First-principles data

| crystal | symmetry | system | method | remark | result |
|---|---|---|---|---|---|
| ordered MgMnS₁.₅Se₀.₅ | Cm | - | hybrid DFT (HSE06) | - | d_min(Mn–first shell) 2.436 Å; first-shell Mn bond distance (max.) 2.531 Å |
| C₂₂H₈NiO₆S₁₂ | P2₁/c | under 1.5 GPa pressure | DFT (LDA) | doubtful: the cell isn't fully relaxed | CBM effective mass 2.27 m₀ |
| GaNiPdTi | F4̄3m | - | vdW-DF3-opt1 | without LO-TO splitting | highest optical phonon frequency at Γ 224 cm^-1 |
| Bi2TeO6 | Cmce | - | DFT (r2SCAN) | - | threshold energy for strong absorption (10 per micrometer) 3.375 eV; reflectance R at λ = 589 nm 17.57 %; n at 589 nm 2.443; k (589 nm) 0.001; n at 193 nm 2.427 |
| B₄P₂AsSb | P3m1 | - | HLE17 | - | threshold energy for strong absorption (10 per micrometer) 3.511 eV; reflectance R at λ = 589 nm 27.13 %; n at 589 nm 3.174; k (589 nm) 0.016; n at 193 nm 2.670; k (193 nm) 3.578 |
| Rh₂BaB₂ | I4/mmm | - | MS-PBEl | - | formation energy -0.47 eV per atom |
| Cs2CuNiCl6 | P-3m1 | - | DFT-PBEsol | doubtful: the cell isn't fully relaxed | mean atomic volume 25.3 Å^3/atom |
| CuCoRuTi₃ | I4/mmm | biaxially strained by -1.5% in the (001) plane | PET-OMat-S (machine-learned potential) | - | ΔE vs. the undeformed cell 3.894 meV per atom; avg. in-plane stress (+ = tension) -2.880 GPa |
| Sn₄HfS₄Se₆ | P3m1 | biaxially strained by -1% in the (0001) plane | HSE06+D3(BJ) | - | calculated lowest direct bandgap 1.614 eV; median photon energy of the optical transitions 5.559 eV |
| KPH | P1 | ε_[100] = +3%, uniaxial | DFT-PBEsol | - | CBM effective mass 0.50 m₀ |
| Au₄W | I4/m | - | DFT (r2SCAN) | - | a-axis length 6.390 Å; c-axis length 4.173 Å; volumetric mass density 18.94 g cm⁻³; mean nearest-neighbour distance 2.832 Å; d_min(W–first shell) 2.836 Å; first-shell W bond distance (max.) 2.892 Å |
| CuIr₄Ti | F4̄3m | - | r²SCAN-L | - | mean atomic volume 15.9 Å^3/atom |
| Rh₂FeS₄ | P1̄ | - | hybrid DFT (HSE06) | doubtful: the run may have ended in a false, metastable or unconverged electronic or spin state | mean atomic volume 16.3 Å^3/atom |
| NiAg2Sn3 | P3m1 | - | DFT-PBEsol | - | formation energy 0.12 eV per atom |
| RuPd₃Co₄ | Immm | - | MACE-MPA-0 (machine-learned potential) | without LO-TO splitting | highest optical phonon frequency at Γ 205 cm^-1 |
| CdRb₄As₂ | R3̄m | - | DFT-PBEsol | - | CBM effective mass 0.23 m₀ |